Computed values

Q: What does HSE06 ΔSCF on r²SCAN+rVV10 geometries give for a surface Zn atom (bonded to 4 O; 2.6 Å below the adsorbate-free surface's top heavy atom) beside the adsorbed product of the step O-H* + O-Mg(C5H5)* → (O)2Mg* + CpH (earlier: MgCp2 binds at O-H and loses Cp as CpH) on OH-terminated amorphous InGaZnO4 (6.9 OH nm⁻²) (at a coverage of 0.86/nm²) (remark: its lab check passed, but had no case like this; one small patch, and a learned potential made the glass; the surface is metastable, as it has a lower form; the product may have lower forms)?
A: The ΔBE(Zn 2p3/2) vs. the substrate peak is 0.51 eV.